Within r2SCAN on HSE06 geometries, a Mn substitutional on B (Mn_B) in BN (space group F-43m, No. 216) (charge +1, spin 1/2, about D2d symmetry, nucleus: N with 3 B at 1.55 to 1.57 Å and 1 Mn at 1.75 Å, 1.75 Å from the atom with the most spin, mean of 4 alike) (remark: in a test radical the isotropic part was over 25% off the all-electron value) is found to have an isotropic ¹⁴N hfcc of -3.33 MHz and a ¹⁴N anisotropic hyperfine constant b (A∥ = a + 2b) of -1.28 MHz.
A Pd substitutional on Al (Pd_Al) in 2H-AlN (charge +1, spin 1, about C3v symmetry, nucleus: N with 3 Al at 1.93 to 1.94 Å and 1 Pd at 2.00 Å, 2.0 Å from the atom with the most spin) was studied in HSE06 hybrid DFT, where its isotropic ¹⁴N hfcc equals 0.63 MHz, its ¹⁴N anisotropic hyperfine constant b (A∥ = a + 2b) equals -1.86 MHz, its ¹⁴N quadrupole coupling constant e²qQ/h equals 5.05 MHz, its quadrupole asymmetry parameter equals 0.00, its net unpaired spin inside the atomic Voronoi polyhedron equals -0.009 electrons and its p-projected spin magnetization within the atom's PAW sphere equals -0.008 electrons.
A B substitutional on Ga adjacent to a Mg substitutional on Ga (B_Ga–Mg_Ga) in wurtzite GaN (charge 0, spin 1/2, about C1 symmetry, nucleus: N with 3 Ga at 1.93 to 1.94 Å, with the most spin) was studied in HSE06 hybrid DFT, where its isotropic ¹⁴N hfcc equals 31.8 MHz, its ¹⁴N anisotropic hyperfine constant b (A∥ = a + 2b) equals 37.9 MHz, its ¹⁴N quadrupole coupling constant e²qQ/h equals 4.55 MHz, its quadrupole asymmetry parameter equals 0.05, its net unpaired spin inside the atomic Voronoi polyhedron equals 0.833 electrons and its PAW-sphere s spin population of the atom equals 0.022 electrons.
A La substitutional on Hf adjacent to a N substitutional on O (La_Hf–N_O) in monoclinic HfO2 (charge -1, spin 1/2, on the O site with 4 Hf at a mean 2.20 Å, about C1 symmetry, nucleus: N with 3 Hf at 2.17 to 2.24 Å and 1 La at 2.42 Å, part of the defect and with the most spin) was studied in PBEsol on HSE06 geometries (remark: this charge is never the stable one), where its isotropic ¹⁴N hfcc equals 15.5 MHz, its ¹⁴N anisotropic hyperfine constant b (A∥ = a + 2b) equals 31.6 MHz, its ¹⁴N quadrupole coupling constant e²qQ/h equals 4.94 MHz and its net unpaired spin inside the atomic Voronoi polyhedron equals 0.700 electrons.
A Tc substitutional on Si (Tc_Si) in β-N4Si3 (charge 0, spin 1/2, about Cs symmetry, nucleus: N with 2 Si at 1.70 to 1.71 Å and 1 Tc at 1.90 Å, 1.9 Å from the atom with the most spin, mean of 2 alike) was studied in r2SCAN on HSE06 geometries (remark: in a test radical the isotropic part was over 25% off the all-electron value), where its isotropic ¹⁴N hfcc equals 3.86 MHz and its ¹⁴N anisotropic hyperfine constant b (A∥ = a + 2b) equals 5.28 MHz.
A Ga substitutional on Al adjacent to a N substitutional on O (Ga_Al–N_O) in theta-Al2O3 (charge 0, spin 1/2, on the Al site with 4 O at a mean 1.77 Å and the O site with 3 Al at a mean 1.79 Å, about C1 symmetry, nucleus: N with 2 Al at 1.82 to 1.90 Å and 1 Ga at 1.85 Å, part of the defect and with the most spin) was studied in HSE06 hybrid DFT, where its isotropic ¹⁴N hfcc equals 26.8 MHz, its ¹⁴N anisotropic hyperfine constant b (A∥ = a + 2b) equals 40.4 MHz, its ¹⁴N quadrupole coupling constant e²qQ/h equals 5.13 MHz, its quadrupole asymmetry parameter equals 0.32, its net unpaired spin inside the atomic Voronoi polyhedron equals 0.859 electrons and its PAW-sphere s spin population of the atom equals 0.021 electrons.